{"formula": "CeAu3Al7", "sg": "R-3c, no. 167", "xc": "r²SCAN", "average interband dielectric loss factor ε″ over the 800–2500 nm band": 29}
{"formula": "Sr3CuAu", "sg": "C2/m, no. 12", "xc": "r²SCAN", "hyperbolic spectral bandwidth Δ(ħω) [eV]": 0.00, "average interband dielectric loss factor ε″ over the 800–2500 nm band": 32}
{"formula": "Ca8Mn5Ti3O24", "sg": "P4/mmm", "xc": "r²SCAN+U", "ΔE_hull [meV/atom]": 61, "density ρ [g/cc]": 4.32}
{"formula": "La4RhSi3", "sg": "Pmm2, no. 25", "xc": "r²SCAN", "remark": "metallic, and in good metals electrons carry most of the heat", "K/G": 3.17, "compressional wave velocity [km s⁻¹]": 3.88, "shear wave velocity [km s⁻¹]": 1.83, "average acoustic velocity [km s⁻¹]": 2.06, "Debye temperature (ΘD) [K]": 208, "minimum lattice contribution to the thermal conductivity [W/m·K]": 0.48}